Relaxed structures from a DFT study of ClF3 adsorbed on bare InP(110)

They can include metastable forms and reference structures, such as a clean host or a free molecule. Learned potentials proposed many of the starting structures, and made any amorphous part.

A slab (ClF3In30P30), relaxed in r2SCAN+rVV10 with the first 24 atoms held:
64
Lattice="12.4857 0 0 0 11.7716 0 0 0 30" pbc="T T F"
P 2.082 1.655 5
P 6.243 1.657 5.001
P 10.404 1.655 5
P 2.081 7.543 5.002
P 6.243 7.545 5.001
P 10.405 7.543 5.002
In 0 0.414 5.651
In 4.163 0.413 5.651
In 8.323 0.413 5.651
In 0 6.3 5.651
In 4.162 6.301 5.651
In 8.323 6.301 5.651
In 2.083 2.927 7.23
In 6.243 2.928 7.231
In 10.403 2.927 7.23
In 2.08 8.813 7.234
In 6.243 8.815 7.232
In 10.406 8.813 7.234
P 0 4.403 7.308
P 4.162 4.407 7.311
P 8.323 4.407 7.311
P 0 10.293 7.313
P 4.161 10.292 7.313
P 8.325 10.292 7.313
P 2.113 7.349 9.316
In 4.162 0.003 9.4
In 12.468 0.009 9.406
P 2.075 1.496 9.384
P 6.237 1.502 9.389
P 10.359 1.462 9.353
In 0 5.911 9.398
In 4.212 5.902 9.381
In 8.337 5.907 9.395
P 6.264 7.414 9.405
P 10.415 7.414 9.429
In 8.289 11.732 9.415
P 12.449 4.263 11.363
P 4.145 4.446 11.449
In 2.05 8.819 11.381
In 2.126 2.901 11.542
In 6.209 2.938 11.529
In 10.329 2.851 11.493
P 8.299 4.418 11.479
P 4.146 10.299 11.494
P 8.311 10.262 11.511
P 12.484 10.356 11.534
In 6.204 8.783 11.599
In 10.44 8.802 11.627
F 0.489 7.418 12.05
F 2.92 7.594 12.917
In 4.159 0.43 13.141
In 8.298 0.414 13.134
In 11.932 5.938 13.095
In 12.482 0.508 13.156
In 8.201 6.282 13.182
In 4.266 6.02 13.437
P 2.104 1.71 13.811
P 6.231 1.689 13.778
P 10.363 1.697 13.784
P 6.197 7.566 13.849
P 10.251 7.526 13.902
Cl 1.082 5.431 15.223
P 3.158 4.971 15.577
F 3.47 6.221 16.539
